Computed values

Task: estimate the SG4 result for the (110) surface of Ta4MoVC6 in C2/m (8.8 Å film).
Answer: E$_{vac}$ − E$_{F}$ 3.66 eV

Q: What does hybrid DFT (HSE06) give for a (0001)-oriented film of lithium nickel oxide (Li$_{2}$NiO$_{2}$) (thickness ≈ 10 Å, Ag substituted for the outermost Li)?
A: The calculated band-gap energy is 0.00 eV.

Task: estimate the DFT (r2SCAN) result for As substituting for Ge (7-fold site) in Y2PtAl6Ge4 in R-3m (1 in 16).
Answer: unit-cell edge length a 4.179 Å, c-axis length 51.37 Å, average distance from the dopant site to its 7 nearest neighbors 2.804 Å and relative change in volume per atom -0.044 %

Task: estimate the DFT-PBEsol result for orthorhombic intermetallic TiMo$_{11}$ in Cmmm, orthorhombic.
Answer: atomic volume 15.3 A^3/atom